First-principles data

Task: estimate the r2SCAN result for tetragonal Rh$_{2}$TaAl (No. 139).
Answer: imaginary part of the interband dielectric function at 3 eV 24 and imaginary part of the interband dielectric function at 5 eV 14

Task: estimate the r2SCAN result for tetragonal double perovskite barium yttrium tantalate.
Answer: effective hole mass parallel to the ab plane 2.9 m_e and hole effective mass along [001] 2.0 m_e